Crystal, System, Functional, Remark, C 1s XPS binding energy referred to the vacuum level of the surface before adsorption and calibrated to a single measured peak [eV]
OH-terminated α-cristobalite SiO2(101) bearing 4.9 single Si–OH groups per square nanometer, "C atom (in C4H12NSi; bonded to 3 H and C; one of 2 alike) of the adsorbed product of the step O-H* + SiH2(NEt2)2 → O-SiH2(NEt2)* + HNEt2, θ = 0.61 nm⁻²", PBEsol ΔSCF on r2SCAN+rVV10 geometries, "its lab check passed, but had no case like this; the product may have lower forms", 290.36